We ran DFT (PBEsol) on MgIr₃ (space group Imm2) and found that its average volume per atom is 14 Å^3/atom.
We ran HSE06 hybrid DFT on BaAuSn (space group P6₃/mmc) (remark: without LO-TO splitting) and found that its maximum zone-center phonon frequency (no LO-TO splitting) is 147 cm⁻¹.
We ran N12-SX on KLiCdTe2 (space group I-4m2) and found that its computed band-gap energy is 2.3 eV.
When SnSi₃ (space group Cmcm) (-2.25% biaxial strain in the (100) plane) is calculated with TASK, the density of states within about 0.2 eV of the Fermi energy is 0.172 states/eV per atom.
When LiLa₂AuO₂Se₂ (space group P4̄m2) is calculated with HISS+SOC, the computed lowest direct bandgap is 2.444 eV.
We ran HSE06+D3(BJ) on Al3GaSe8 (space group P1) and found that its bulk modulus is 26 GPa.
We ran r2SCAN meta-GGA on SrZn (space group R3̄m) and found that its electrical resistivity at 300 K is 30 μΩ cm.
When Pd4Zn2CdSn (space group P4/mmm) is calculated with r2SCAN meta-GGA, the average volume per atom is 16 Å^3/atom.